Calculated properties

compound & case & theory & remark & result \\
\hline
a-Ga$_{2}$O$_{3}$ & Ga atom (bonded to 6 O; to 5 O without the defect; 3.86 Å from the defect) at an O vacancy holding two H (charge 0; as two H on metals; the missing O was bonded to 3 Ga; nearest metals Ga at 1.7 Å, Ga at 1.9 Å, Ga at 2.1 Å, Ga at 2.9 Å and Ga at 3.2 Å) & DFT-r2SCAN & not checked against measurements; a learned potential made the glass; with the core hole its sign may differ & initial-state Ga 1s core-level shift (CLS) from the mean Ga binding energy in the defect-free film -0.15 eV; initial-state Ga 1s core-level binding energy shift relative to the same atom in the defect-free structure 0.05 eV \\
amorphous indium-gallium oxide (1:1 In:Ga) & Ga atom (bonded to 4 O; 2.81 Å from the defect) at an O vacancy (charge +2; the missing O was bonded to 1 In and 2 Ga; nearest metals Ga at 2.3 Å, Ga at 2.3 Å, Ga at 2.6 Å, Ga at 2.8 Å and In at 3.1 Å) & DFT-r2SCAN & not checked against measurements; a learned potential made the glass; without the cell's charged background, about 0.2 eV higher per unit of positive charge; with the core hole its sign may differ & initial-state Ga 1s core-level shift (CLS) from the mean Ga binding energy in the defect-free film 0.52 eV; initial-state Ga 1s core-level binding energy shift relative to the same atom in the defect-free structure 0.08 eV \\
a-InGaZnO$_{4}$ & Ga atom (bonded to 4 O; 3.35 Å from the defect) at an O vacancy (charge +2; the missing O was bonded to 2 In and 1 Zn; nearest metals In at 1.9 Å, In at 2.3 Å, Zn at 2.4 Å, Ga at 3.4 Å and Ga at 3.5 Å) & DFT-r2SCAN & not checked against measurements; a learned potential made the glass; includes a lasting rearrangement of the glass; without the cell's charged background, about 0.2 eV higher per unit of positive charge; with the core hole its sign may differ & initial-state Ga 1s core-level shift (CLS) from the mean Ga binding energy in the defect-free film -0.14 eV; initial-state Ga 1s core-level binding energy shift relative to the same atom in the defect-free structure -0.09 eV \\
amorphous In-Ga oxide (In:Ga = 2:1) & Ga atom (bonded to 4 O; 3.05 Å from the defect) at an O vacancy holding one H (charge +1; as H on metal; the missing O was bonded to 1 In and 2 Ga; nearest metals Ga at 2.1 Å, Ga at 2.5 Å, In at 3.1 Å, Ga at 3.2 Å and Ga at 3.6 Å) & DFT-r2SCAN & not checked against measurements; a learned potential made the glass; without the cell's charged background, about 0.2 eV higher per unit of positive charge; with the core hole its sign may differ & initial-state Ga 1s core-level shift (CLS) from the mean Ga binding energy in the defect-free film -0.06 eV; initial-state Ga 1s core-level binding energy shift relative to the same atom in the defect-free structure 0.04 eV \\
amorphous multicomponent oxide with In, Ga and Zn cations in a mole ratio of 1:3:2 & Ga atom (bonded to 5 O; 3.97 Å from the defect) at an O vacancy (charge +2; the missing O was bonded to 2 In and 1 Zn; nearest metals In at 2.2 Å, In at 2.5 Å, Zn at 2.7 Å, Ga at 3.4 Å and Ga at 3.5 Å) & DFT-r2SCAN & not checked against measurements; a learned potential made the glass; includes a lasting rearrangement of the glass; without the cell's charged background, about 0.2 eV higher per unit of positive charge; with the core hole its sign may differ & initial-state Ga 1s core-level shift (CLS) from the mean Ga binding energy in the defect-free film -0.20 eV; initial-state Ga 1s core-level binding energy shift relative to the same atom in the defect-free structure 0.06 eV \\
amorphous multicomponent oxide with In, Ga and Zn cations in a mole ratio of 2:1:1 & Ga atom (bonded to 4 O; 2.82 Å from the defect) at interstitial H (charge -1; as a hydroxyl; nearest metals In at 2.6 Å, In at 2.7 Å, Zn at 2.8 Å, Ga at 2.8 Å and Zn at 3.2 Å) & DFT-r2SCAN & not checked against measurements; a learned potential made the glass; it may ionize in a larger cell; metals trap two of the electrons, and in HSE06 such forms are almost never as stable as charge +1; without the cell's charged background, about 0.2 eV higher per unit of positive charge; with the core hole its sign may differ & initial-state Ga 1s core-level shift (CLS) from the mean Ga binding energy in the defect-free film -0.14 eV; initial-state Ga 1s core-level binding energy shift relative to the same atom in the defect-free structure 0.08 eV \\
amorphous indium-gallium oxide (1:5 In:Ga) & Ga atom (bonded to 5 O; 2.54 Å from the defect) at interstitial H (charge +1; as a hydroxyl; nearest metals Ga at 2.5 Å, Ga at 2.5 Å, Ga at 2.7 Å, Ga at 2.8 Å and Ga at 3.1 Å) & DFT-r2SCAN & not checked against measurements; a learned potential made the glass; without the cell's charged background, about 0.2 eV higher per unit of positive charge; with the core hole its sign may differ & initial-state Ga 1s core-level shift (CLS) from the mean Ga binding energy in the defect-free film 0.01 eV; initial-state Ga 1s core-level binding energy shift relative to the same atom in the defect-free structure 0.37 eV \\
amorphous multicomponent oxide with In, Ga and Zn cations in a mole ratio of 2:2:1 & Ga atom (bonded to 4 O; 3.80 Å from the defect) at interstitial H (charge +1; as a hydroxyl; nearest metals Zn at 2.4 Å, Zn at 2.6 Å, In at 2.7 Å, In at 2.7 Å and In at 2.8 Å) & DFT-r2SCAN & not checked against measurements; a learned potential made the glass; without the cell's charged background, about 0.2 eV higher per unit of positive charge; with the core hole its sign may differ & initial-state Ga 1s core-level shift (CLS) from the mean Ga binding energy in the defect-free film 0.14 eV; initial-state Ga 1s core-level binding energy shift relative to the same atom in the defect-free structure -0.07 eV \\
amorphous Ga-Zn oxide (Ga:Zn = 2:1) & Ga atom (with a share of the trapped electrons; neighbours O at 1.86, 1.91, 2.05 and 2.08 Å; nearest metal Zn at 2.35 Å; 1.82 Å from the defect) at an O vacancy (charge 0; the missing O was bonded to 1 Ga and 2 Zn; nearest metals Zn at 1.3 Å, Ga at 1.8 Å, Zn at 2.8 Å, Ga at 3.0 Å and Zn at 3.1 Å) & DFT-r2SCAN & not checked against measurements; a learned potential made the glass; includes a lasting rearrangement of the glass; with the core hole its sign may differ & initial-state Ga 1s core-level shift (CLS) from the mean Ga binding energy in the defect-free film -0.78 eV; initial-state Ga 1s core-level binding energy shift relative to the same atom in the defect-free structure -0.12 eV \\
amorphous gallium-zinc oxide (1:5 Ga:Zn) & Ga atom (bonded to 4 O; 3.69 Å from the defect) at an O vacancy holding two H (charge 0; as two H on metals; the missing O was bonded to 2 Ga and 1 Zn; nearest metals Ga at 1.7 Å, Zn at 1.9 Å, Ga at 2.9 Å, Zn at 3.4 Å and Zn at 3.6 Å) & DFT-r2SCAN & not checked against measurements; a learned potential made the glass; includes a lasting rearrangement of the glass; with the core hole its sign may differ & initial-state Ga 1s core-level shift (CLS) from the mean Ga binding energy in the defect-free film 0.34 eV; initial-state Ga 1s core-level binding energy shift relative to the same atom in the defect-free structure 0.19 eV \\
amorphous multicomponent oxide with In, Ga and Zn cations in a mole ratio of 3:1:1 & Ga atom (bonded to 4 O; to 5 O without the defect; 3.88 Å from the defect) at interstitial H (charge +1; as a hydroxyl; nearest metals In at 2.6 Å, Zn at 2.7 Å, In at 2.7 Å, Ga at 2.7 Å and In at 2.8 Å) & DFT-r2SCAN & not checked against measurements; a learned potential made the glass; without the cell's charged background, about 0.2 eV higher per unit of positive charge; with the core hole its sign may differ & initial-state Ga 1s core-level shift (CLS) from the mean Ga binding energy in the defect-free film 0.26 eV; initial-state Ga 1s core-level binding energy shift relative to the same atom in the defect-free structure 0.23 eV \\
amorphous multicomponent oxide with In, Ga and Zn cations in a mole ratio of 1:2:1 & Ga atom (neighbours O at 1.82, 1.82, 1.85 and 1.90 Å; nearest metal Zn at 2.70 Å; 3.07 Å from the defect) at interstitial H (charge +1; as a hydroxyl; nearest metals Zn at 2.4 Å, Zn at 2.5 Å, Zn at 2.7 Å, Ga at 3.1 Å and Ga at 3.1 Å) & DFT-r2SCAN & not checked against measurements; a learned potential made the glass; without the cell's charged background, about 0.2 eV higher per unit of positive charge; with the core hole its sign may differ & initial-state Ga 1s core-level shift (CLS) from the mean Ga binding energy in the defect-free film -0.15 eV; initial-state Ga 1s core-level binding energy shift relative to the same atom in the defect-free structure 0.25 eV \\
amorphous In-Ga-Zn oxide (In:Ga:Zn = 5:1:6) & Ga atom (neighbours O at 1.82, 1.82, 1.84 and 1.88 Å; nearest metal Zn at 3.15 Å), defect-free, quenched sample 4 & DFT-r2SCAN & not checked against measurements; a learned potential made the glass & initial-state Ga 1s core-level shift (CLS) from the mean Ga binding energy in the defect-free film 0.04 eV \\
amorphous Ga-Zn oxide (Ga:Zn = 1:1) & Ga atom (neighbours O at 1.84, 1.86 and 1.87 Å; H at 1.57 Å; nearest metal Ga at 2.97 Å; 1.57 Å from the defect) at an O vacancy holding one H (charge -1; as H on metal; the missing O was bonded to 3 Ga; nearest metals Ga at 1.8 Å, Ga at 1.9 Å, Ga at 2.3 Å, Zn at 3.1 Å and Zn at 3.2 Å) & DFT-r2SCAN & not checked against measurements; a learned potential made the glass; metals trap two of the electrons, and in HSE06 such forms are almost never as stable as charge +1; without the cell's charged background, about 0.2 eV higher per unit of positive charge; with the core hole its sign may differ & initial-state Ga 1s core-level shift (CLS) from the mean Ga binding energy in the defect-free film 0.09 eV; initial-state Ga 1s core-level binding energy shift relative to the same atom in the defect-free structure -0.09 eV \\
amorphous multicomponent oxide with In, Ga and Zn cations in a mole ratio of 2:1:2 & Ga atom (bonded to 4 O; 3.35 Å from the defect) at interstitial H (charge -1; as H on metal; nearest metals Zn at 1.6 Å, Zn at 1.7 Å, Ga at 2.8 Å, Zn at 3.3 Å and Ga at 3.3 Å) & DFT-r2SCAN & not checked against measurements; a learned potential made the glass; usually not the lowest form at this charge; without the cell's charged background, about 0.2 eV higher per unit of positive charge; with the core hole its sign may differ & initial-state Ga 1s core-level shift (CLS) from the mean Ga binding energy in the defect-free film -0.07 eV; initial-state Ga 1s core-level binding energy shift relative to the same atom in the defect-free structure 0.02 eV \\
amorphous In-Ga-Zn oxide (In:Ga:Zn = 4:2:3) & Ga atom (bonded to 5 O; 3.98 Å from the defect) at an O vacancy holding two H (charge +2; as one H on metal and a hydroxyl; the missing O was bonded to 3 In; nearest metals In at 2.0 Å, In at 2.2 Å, In at 2.2 Å, Ga at 3.0 Å and Zn at 3.1 Å) & DFT-r2SCAN & not checked against measurements; a learned potential made the glass; without the cell's charged background, about 0.2 eV higher per unit of positive charge; with the core hole its sign may differ & initial-state Ga 1s core-level shift (CLS) from the mean Ga binding energy in the defect-free film 0.17 eV; initial-state Ga 1s core-level binding energy shift relative to the same atom in the defect-free structure 0.08 eV \\
amorphous gallium-zinc oxide (5:1 Ga:Zn) & Ga atom (bonded to 4 O; 2.79 Å from the defect) at interstitial H (charge +1; as a hydroxyl; nearest metals Ga at 2.3 Å, Ga at 2.4 Å, Zn at 2.4 Å, Ga at 2.7 Å and Ga at 2.8 Å) & DFT-r2SCAN & not checked against measurements; a learned potential made the glass; without the cell's charged background, about 0.2 eV higher per unit of positive charge; with the core hole its sign may differ & initial-state Ga 1s core-level shift (CLS) from the mean Ga binding energy in the defect-free film 0.11 eV; initial-state Ga 1s core-level binding energy shift relative to the same atom in the defect-free structure -0.07 eV \\
amorphous multicomponent oxide with In, Ga and Zn cations in a mole ratio of 1:3:6 & Ga atom (bonded to 5 O; 3.85 Å from the defect) at interstitial H (charge +1; as a hydroxyl; nearest metals Zn at 2.4 Å, Zn at 2.5 Å, Zn at 2.5 Å, Zn at 2.6 Å and Ga at 2.8 Å) & DFT-r2SCAN & not checked against measurements; a learned potential made the glass; without the cell's charged background, about 0.2 eV higher per unit of positive charge; with the core hole its sign may differ & initial-state Ga 1s core-level shift (CLS) from the mean Ga binding energy in the defect-free film -0.02 eV; initial-state Ga 1s core-level binding energy shift relative to the same atom in the defect-free structure 0.01 eV \\
amorphous multicomponent oxide with In, Ga and Zn cations in a mole ratio of 1:4:1 & Ga atom (bonded to 4 O; 2.80 Å from the defect) at interstitial H (charge -1; as a hydroxyl; nearest metals Ga at 2.4 Å, Zn at 2.5 Å, Zn at 2.5 Å, Ga at 2.8 Å and In at 3.0 Å) & DFT-r2SCAN & not checked against measurements; a learned potential made the glass; it may ionize in a larger cell; metals trap two of the electrons, and in HSE06 such forms are almost never as stable as charge +1; without the cell's charged background, about 0.2 eV higher per unit of positive charge; with the core hole its sign may differ & initial-state Ga 1s core-level shift (CLS) from the mean Ga binding energy in the defect-free film -0.12 eV; initial-state Ga 1s core-level binding energy shift relative to the same atom in the defect-free structure 0.16 eV \\
amorphous In-Ga-Zn oxide (In:Ga:Zn = 2:3:1) & Ga atom (bonded to 4 O; 3.56 Å from the defect) at an O vacancy (charge 0; the missing O was bonded to 1 In and 2 Ga; nearest metals In at 1.4 Å, Ga at 2.0 Å, Ga at 2.5 Å, Zn at 3.5 Å and Ga at 3.5 Å) & DFT-r2SCAN & not checked against measurements; a learned potential made the glass; with the core hole its sign may differ & initial-state Ga 1s core-level shift (CLS) from the mean Ga binding energy in the defect-free film -0.16 eV; initial-state Ga 1s core-level binding energy shift relative to the same atom in the defect-free structure 0.07 eV \\
amorphous In-Ga-Zn oxide (In:Ga:Zn = 3:2:1) & Ga atom (bonded to 4 O; 3.80 Å from the defect) at an O vacancy holding one H (charge +1; as H on metal; the missing O was bonded to 2 In, 1 Ga and 1 Zn; nearest metals Ga at 1.9 Å, Zn at 2.5 Å, In at 2.7 Å, In at 3.1 Å and In at 3.6 Å) & DFT-r2SCAN & not checked against measurements; a learned potential made the glass; without the cell's charged background, about 0.2 eV higher per unit of positive charge; with the core hole its sign may differ & initial-state Ga 1s core-level shift (CLS) from the mean Ga binding energy in the defect-free film -0.01 eV; initial-state Ga 1s core-level binding energy shift relative to the same atom in the defect-free structure 0.10 eV \\
amorphous In-Ga-Zn oxide (In:Ga:Zn = 3:1:2) & Ga atom (bonded to 4 O; 1.94 Å from the defect) at an O vacancy (charge +2; the missing O was bonded to 1 In, 1 Ga and 2 Zn; nearest metals Ga at 1.9 Å, In at 2.4 Å, Zn at 2.4 Å, Zn at 2.9 Å and Zn at 3.0 Å) & DFT-r2SCAN & not checked against measurements; a learned potential made the glass; includes a lasting rearrangement of the glass; without the cell's charged background, about 0.2 eV higher per unit of positive charge; with the core hole its sign may differ & initial-state Ga 1s core-level shift (CLS) from the mean Ga binding energy in the defect-free film 0.29 eV; initial-state Ga 1s core-level binding energy shift relative to the same atom in the defect-free structure 0.24 eV \\